Calculated properties

monoclinic Bi₂BaS₂O₄ (space group #5) was studied in HSE06 hybrid DFT, where its formation energy equals -0.98 eV per atom.
Within PET-MAD-S 1.6 (machine-learned potential), tetragonal VTi₃CN₃ (space group #99) is found to have a shear modulus (Hill average) of 154.2 GPa, a Young's modulus (Hill average) of 385.2 GPa, an elastic constant C11 of 458.8 GPa, an elastic constant C12 of 203.5 GPa, an elastic constant C13 of 112.0 GPa and an elastic constant C33 of 533.8 GPa.
cubic InOs₂Ta (space group #225) was studied in HSE06 hybrid DFT, where its longitudinal speed of sound in a polycrystal equals 5.221 km/s, its transverse speed of sound in a polycrystal equals 2.926 km/s and its elastic Debye temperature equals 384.4 K.
Within DFT (PBEsol), trigonal Ag₂TeF₆ (space group #162) (remark: doubtful: it relaxed to a cell whose proportions differ from the given one's by over 8%) is found to have a formation energy of -1.54 eV per atom.
Within HSE06 hybrid DFT, monoclinic AlNb₂C (space group #8) is found to have a density of states within about 0.4 eV of the Fermi level of 0.286 states/eV per atom.
hexagonal InPd₂Au₃ (space group #187) was studied in optB88-vdW, where its volume equals 18.0 Å³ per atom.
rhombohedral magnesium carbodiimide (space group #166) was studied in r2SCAN meta-GGA, where its lowest optical phonon at the zone centre (negative if imaginary) equals 264.5 cm⁻¹, its mean lattice thermal conductivity at 300 K equals 27.81 W/(m K), its lattice thermal conductivity across the c axis at 300 K equals 26.35 W/(m K), its lattice thermal conductivity along the c axis at 300 K equals 30.71 W/(m K) and its mean lattice thermal conductivity at 300 K with a single isotope of each element equals 28.90 W/(m K).
Within SevenNet-l3i5 (machine-learned potential), tetragonal W₂Ba₃N₆ (space group #139) is found to have a lowest optical phonon at the zone centre (negative if imaginary) of -250.2 cm⁻¹.
rhombohedral Mn₃CrHf₂ (space group #166) (uniaxial strain ε = +1.5% along [11̄00]) was studied in r2SCAN+rVV10 (remark: doubtful), where its net magnetic moment equals 0.59 μB per atom.
tetragonal CuAu₄Ni (space group #123) was studied in DFT (PBEsol), where its elastic constant C33 equals 189.6 GPa, its elastic constant C44 equals 68.98 GPa, its Poisson's ratio (Hill average) equals 0.404, its longitudinal speed of sound in a polycrystal equals 3.678 km/s, its transverse speed of sound in a polycrystal equals 1.475 km/s and its elastic Debye temperature equals 201.8 K.
Ba3CaS4 (space group P4/mmm) was studied in r2SCAN+D3(BJ), where its mean electronic relative permittivity equals 4.435, its long-wavelength refractive index (mean over directions) equals 2.106 and its birefringence (extraordinary less ordinary index) equals 0.002.
Within r2SCAN+rVV10, tetragonal Ga₂NiRuCa (space group #119) is found to have a density of states within about 0.2 eV of the Fermi level of 0.283 states/eV per atom.
Within DFT (PBEsol), hexagonal CuCsS (space group #194) is found to have a bulk modulus of 46 GPa.
orthorhombic ordered K₁.₅Li₀.₅O (space group #72) was studied in HSE06 hybrid DFT, where its lowest optical phonon at the zone centre (negative if imaginary) equals 23.67 cm⁻¹.
hexagonal La₂TeSeH₂ (space group #187) was studied in HSE06 hybrid DFT, where its calculated band gap equals 2.50 eV.
Within PET-OMat-S (machine-learned potential), orthorhombic Al₂GaP₃ (space group #20) is found to have a mean lattice thermal conductivity at 300 K of 32.16 W/(m K) and a mean lattice thermal conductivity at 300 K with a single isotope of each element of 32.83 W/(m K).